the aqueous reaction Si(CH3)(OSiH3)3 + H2O2 → Si(OCH3)(OSiH3)3 + H2O, undissociated molecules at 1 mol/L in pure water, no explicit solvent / LC-ωPBE-D3(BJ)/SMD//B3LYP-D4 (remark: checked against only a few measurements) / change in Gibbs energy on reaction at 25 °C: -321.5 kJ mol⁻¹
aqueous reaction with reactants HF and GeH(GeH₃)(SiH₃)₂ and products GeHF(GeH₃)(SiH₃) and SiH₄, 1 M undissociated species in pure water, implicit solvent only / ωB97M-V/C-PCM//B3LYP-D4 (remark: checked against only a few measurements) / change in Gibbs energy on reaction at 25 °C: -25.3 kJ mol⁻¹
the aqueous reaction HOOCCOOH + Sn(OH)2(CH3)(OSn(OH)2(CH3)) → Sn(OH)3(CH3) + Sn(OH)2(CH3)(OC(O)(C(O)(OH))), undissociated molecules at 1 mol/L in pure water, no explicit solvent / LC-ωPBE-D3(BJ)/SMD//B3LYP-D4 (remark: checked against only a few measurements) / change in Gibbs energy on reaction at 25 °C: -25.9 kJ mol⁻¹
aqueous reaction with reactants H₂O and Hf(OH)₃(NH₂) and products NH₃ and Hf(OH)₄, 1 M undissociated species in pure water, implicit solvent only / LC-ωPBE-D3(BJ)/SMD//B3LYP-D4 (remark: checked against only a few measurements) / change in Gibbs energy on reaction at 25 °C: -79.6 kJ mol⁻¹
the aqueous reaction H2O2 + H8Si4 (SMILES [SiH2]1[SiH2][SiH2][SiH2]1) → H2O + H8OSi4 (SMILES O1[SiH2][SiH2][SiH2][SiH2]1), undissociated molecules at 1 mol/L in pure water, no explicit solvent / r²SCAN-D4/SMD//B3LYP-D4 (remark: checked against only a few measurements) / change in Gibbs energy on reaction at 25 °C: -507.1 kJ mol⁻¹
the aqueous reaction NH2OH + Si(OH)3(CH2SiH3) → SiH3(CH3) + Si(OH)3(ONH2), undissociated molecules at 1 mol/L in pure water, no explicit solvent / LC-ωPBE-D3(BJ)/SMD//B3LYP-D4 (remark: checked against only a few measurements) / change in Gibbs energy on reaction at 25 °C: -73.8 kJ mol⁻¹
the aqueous reaction HOOCCOOH + Sn(OH)3(OIn(OH)2(H2O)) → In(OH)2(OC(O)(C(O)(OH)))(H2O) + Sn(OH)4, undissociated molecules at 1 mol/L in pure water, no explicit solvent / PBE0-D3(BJ)/SMD//B3LYP-D4 (remark: checked against only a few measurements) / change in Gibbs energy on reaction at 25 °C: -43.2 kJ mol⁻¹
aqueous reaction with reactants CH₃C(O)OOH and Si(OH)(GeH₃)(SiH₃)₂ and products CH₃COOH and Si(OH)(GeH₃)(SiH₃)(OSiH₃), 1 M undissociated species in pure water, implicit solvent only / LC-ωPBE-D3(BJ)/SMD//B3LYP-D4 (remark: checked against only a few measurements) / change in Gibbs energy on reaction at 25 °C: -511.8 kJ mol⁻¹